Computed values

Crystal, Space group, Case, Theory, Remark, Result
Sr3Ir2O7, C2/c, -, DFT-r2SCAN, -, elastic shear modulus 55 GPa; Young's modulus E 148 GPa
trigonal Na5InC12(BH4)2, No. 156, -, r2SCAN+rVV10, -, magnetic moment per atom 0.00 μB/atom
LiRu9, P-3m1, -, DFT-r2SCAN, -, ρ_calc 11.10 g/cm³; decomposition energy (negative if stable) 32 meV atom⁻¹; atomisation energy per atom 5.79 eV atom⁻¹; density of states at the Fermi level 0.74 per eV per atom
hexagonal BaPt, No. 194, -, DFT-r2SCAN, -, ρ_calc 9.05 g/cm³; decomposition energy (negative if stable) -43 meV atom⁻¹; atomisation energy per atom 4.75 eV atom⁻¹; density of states at the Fermi level 0.25 per eV per atom
tetragonal CaYO2, No. 129, (1 1 0) facet, DFT-r2SCAN, "on (110), next to Y", r2SCAN dissociative adsorption energy of H2 (adjacent fragments) -1.60 eV
α-AgVO3, -, -, DFT-HSE06, -, calculated lowest direct bandgap 3.18 eV
tetragonal KLi2Zr3Rh2Pt2Bi3Te2, No. 115, -, r2SCAN+rVV10, -, ρ_calc 8.62 g/cm³; decomposition energy (negative if stable) 141 meV atom⁻¹; atomisation energy per atom 4.74 eV atom⁻¹
orthorhombic LaGaSb2, No. 20, -, r2SCAN+rVV10, -, ρ_calc 6.80 g/cm³; decomposition energy (negative if stable) 36 meV atom⁻¹; atomisation energy per atom 4.02 eV atom⁻¹; density of states at the Fermi level 0.22 per eV per atom